Computed values

- W5AuBi (P2/m): DFT-r2SCAN formation enthalpy 0.07 eV/atom
- Y2MoN3 (P21/m): DFT-r2SCAN formation enthalpy -1.47 eV/atom
- La2Ge2AsN5 (P21), no spin: DFT-r2SCAN formation enthalpy -0.70 eV/atom
- Rb7K2Pt2C4I5 (P21/m): r2SCAN+rVV10 formation enthalpy -0.90 eV/atom